compound & symmetry & system & functional & result \\
\hline
InSnO3 & P-31m, trigonal & -1.6% biaxial strain in the (0001) plane & HSE12 & calculated band gap 2.73 eV \\
Ca2MgPt4Ge3 & P-4m2 & -1% biaxial strain in the (110) plane & r2SCAN+SOC & N(E) within ~0.2 eV of EF 0.502 states/eV per atom \\
CsScMnI6 & P312, trigonal & +1.5% biaxial strain in the (0001) plane & DFT-PBEsol & out-of-plane strain ε⊥ for the (0001) orientation -1.922 % \\
Ge2SnS3 & Pmmn, orthorhombic & - & AM05 & E_f -0.32 eV per atom \\